- LaCoIn5 in P4/mmm, No. 123: r2SCAN meta-GGA mean atomic volume 24 A^3/atom